Computed values

freestanding ZrO2 membrane with (011) faces and 8 cation layers, derived from the polar oIII polymorph (Pca2_1), polar c axis, 1 O replaced by 2 F apiece on each surface per 38 Å² cell, faces labeled by the as-cut polarization | one-shot HSE06 on r2SCAN+rVV10 orbitals and geometries (remark: not checked against measurements; the film left that phase as it relaxed, and what it became depends on the search; the bare film is only metastable) | oxygen-to-fluorine substitution energy of the bare film per O replaced by 2 F (reactant HF, byproduct H2O, negative if favorable): -2.971 eV
a free-standing (001) film of 6 cation layers cut from tetragonal (P42/nmc) HfO2, indexed on a 3.6 × 3.6 × 5.2 Å cell, with 1 × (O replaced by 2 F) on each face per 25 Å² cell | PBEsol on r2SCAN+rVV10 geometries (remark: not checked against measurements; the film left that phase as it relaxed, and what it became depends on the search; the bare film is only metastable) | oxygen-to-fluorine substitution energy of the bare film per O replaced by 2 F (reactant HF, byproduct H2O, negative if favorable): -2.819 eV
a free-standing (011) film of 8 cation layers cut from polar orthorhombic (Pca21) Hf0.5Zr0.5O2, polar axis c, Hf and Zr in alternate planes, 1×2 cell, with 1 × (O²⁻ added on the positive face and O²⁻ taken off on the negative face) per 75 Å² cell | PBEsol on r2SCAN+rVV10 geometries (remark: not checked against measurements; the bare film is only metastable) | energy change ΔE on adding charges to the faces of the bare film, per pair (negative if exothermic): -1.179 eV